DFT results

According to HSE03, the Sc₄PdAg₃ (110) surface (space group P4/mmm, No. 123) (film thickness 7.1 Å) has an electron work function of 3.5 eV. According to DFT-PBEsol, the Ag₂Cu₃ (101) surface (space group P4/mmm, No. 123) (film thickness 8.3 Å) has an electron work function of 4.5 eV. According to r2SCAN+SOC, the In₃Ga₂Te₅ (110) surface (space group I4/mmm, No. 139) (film thickness 9.1 Å) has an electron work function of 4.7 eV. At the DFT-PBEsol level, the Mg₆AuZn (100) surface (space group I4/mmm, No. 139) (film thickness 4.6 Å) shows an electron work function of 3.9 eV.